{"compound": "InGa2AsP2", "space_group": "Cm", "method": "r²SCAN+rVV10, averaged at 300 K", "⟨m_h*⟩ [mₑ]": 0.37}
{"compound": "Li₆CaPb₂O₆", "space_group": "R3̄", "method": "r²SCAN, averaged at 300 K", "⟨m_h*⟩ [mₑ]": 5.18}
{"compound": "KCuAl2Se4", "space_group": "Ama2", "method": "r²SCAN+rVV10, averaged at 300 K", "⟨m_h*⟩ [mₑ]": 0.80}
{"compound": "BaThBr₆", "space_group": "Pmma", "method": "r²SCAN+rVV10, averaged at 300 K", "⟨m_h*⟩ [mₑ]": 3.92}